Computed values

- TiZn2Sn (P4/mmm), start: r²SCAN: G0W0's levels and their symmetry (from r2SCAN, with HSE06's spin-orbit coupling) G0W0 class margin 1.69 eV
- Pt3Pb2Se2 (R-3m), start: HSE06: G₀W₀@HSE06 with spin-orbit coupling G0W0 class margin 0.16 eV
- In2SnTe (I-42d), start: r²SCAN: G0W0's levels and their symmetry (from r2SCAN, with HSE06's spin-orbit coupling) G0W0 class margin 0.05 eV, E_inv (G0W0, negative for inverted bands) 0.05 eV